Simulation summary

compound & symmetry & case & theory & result \\
\hline
ScAuSn & - & (10$\bar{1}$0)-oriented film, about 8 Å thick (on the ordered crystal's own axes), with Pd for the outermost Au & PBEsol & average nearest-neighbor distance 2.704 Å; thickness between the outermost atoms 6.669 Å; nearest-neighbour distance from a substitution site to the rest of the slab 2.596 Å \\
tetragonal Sc$_3$SnO (100) & No. 127 & 6.2 Å film & r2SCAN & average nearest-neighbor distance 2.263 Å; film thickness t from the outermost nuclear positions 5.119 Å; minimum distance between any two atoms 2.012 Å \\
tetragonal Ta$_4$Ir (100) & No. 87 & 10.7 Å film & r2SCAN & average nearest-neighbor distance 2.730 Å; film thickness t from the outermost nuclear positions 9.774 Å; minimum distance between any two atoms 2.671 Å \\
tetragonal In$_2$AsBi (110) & No. 122 & 9.2 Å film & r2SCAN & average nearest-neighbor distance 2.708 Å; film thickness t from the outermost nuclear positions 7.528 Å; minimum distance between any two atoms 2.623 Å \\
rhombohedral Rb$_3$Na$_2$AuSb$_2$ (11$\bar{2}$0) & No. 166 & 11.5 Å film & r2SCAN & average nearest-neighbor distance 3.053 Å; film thickness t from the outermost nuclear positions 9.197 Å; minimum distance between any two atoms 2.667 Å \\
D019 Ti3Sn & P63/mmc & (0001) surface, 4.7 Å film & r2SCAN & average nearest-neighbor distance 2.767 Å; film thickness t from the outermost nuclear positions 3.001 Å; minimum distance between any two atoms 2.693 Å \\
orthorhombic TaVSi (001) & No. 62 & 7.8 Å film & r2SCAN & average nearest-neighbor distance 2.489 Å; film thickness t from the outermost nuclear positions 6.280 Å; minimum distance between any two atoms 2.432 Å \\
AgPb2ClBr4 & C2/m & (100) surface, 11.9 Å film & PBEsol & average nearest-neighbor distance 2.757 Å; film thickness t from the outermost nuclear positions 11.76 Å; minimum distance between any two atoms 2.540 Å \\
orthorhombic Ca$_4$AgCuN$_2$ (010) & No. 38 & 8.8 Å film & r2SCAN & average nearest-neighbor distance 2.365 Å; film thickness t from the outermost nuclear positions 7.458 Å; minimum distance between any two atoms 2.186 Å \\
tetragonal SrMg$_2$AuGa (100) & No. 107 & 4.4 Å film & r2SCAN & average nearest-neighbor distance 2.690 Å; film thickness t from the outermost nuclear positions 3.083 Å; minimum distance between any two atoms 2.507 Å \\
orthorhombic Au$_2$Al (100) & No. 62 & 13.6 Å film & PBEsol & average nearest-neighbor distance 2.599 Å; film thickness t from the outermost nuclear positions 11.81 Å; minimum distance between any two atoms 2.516 Å \\
orthorhombic Ti$_2$WCo$_3$Ge$_3$ (010) & No. 38 & 15.7 Å film & PBEsol & average nearest-neighbor distance 2.411 Å; film thickness t from the outermost nuclear positions 14.57 Å; minimum distance between any two atoms 2.284 Å \\
MgIr8 & - & (110) film, about 12 Å thick ({100} on the underlying cubic axes), with Co for the outermost Ir & PBEsol & average nearest-neighbor distance 2.554 Å; thickness between the outermost atoms 9.077 Å; nearest-neighbour distance from a substitution site to the rest of the slab 2.494 Å \\
ScAuAgGa & - & (110) film, about 9 Å thick, with Zn for the outermost Ag & PBEsol & average nearest-neighbor distance 2.714 Å; thickness between the outermost atoms 7.875 Å; nearest-neighbour distance from a substitution site to the rest of the slab 2.681 Å \\
rhombohedral GaAlP$_2$ (11$\bar{2}$0) & No. 166 & 9.6 Å film & r2SCAN & average nearest-neighbor distance 2.279 Å; film thickness t from the outermost nuclear positions 8.078 Å; minimum distance between any two atoms 2.187 Å \\
Ni2AgCuAl6 & P3m1 & (11-20) surface, 8.2 Å film & r2SCAN & average nearest-neighbor distance 2.419 Å; film thickness t from the outermost nuclear positions 6.593 Å; minimum distance between any two atoms 2.351 Å \\